Crystal & Space group & Functional & Result \\
\hline
TiWP2(013) surface & Imm2 & r2SCAN & E_surf 2.23 J m⁻² \\
SiSe & Cmc21 & DD-RSH-CAM with spin-orbit coupling & theoretical Eg^dir − Eg (DD-RSH-CAM) 0.14 eV \\
FeCo10B3(110) surface & Fm-3m & r2SCAN & E_surf 2.58 J m⁻² \\
Li5Mn6O12 & P1 & HSE06 & maximum on-site magnetic moment 3.27 Bohr magnetons; saturation magnetization 0.00 T; min(E_non-FM) − EFM -50 meV per magnetic atom \\